Simulation summary

Q: What does r²SCAN+rVV10 give for I-covered Ge(100) at 7.8 I atoms/nm², starting from the clean p(2×2) buckled-dimer surface (1.28 nm² supercell) (remark: a rebuilt layer, which a real surface needn't reach; from a provisional projection)?
A: The average I–Ge ICOHP of added I bonded to 1 Ge is -4.82 eV and the average covalent bond order ICOBI between I and Ge for newly added I bonded to 1 Ge is 0.91.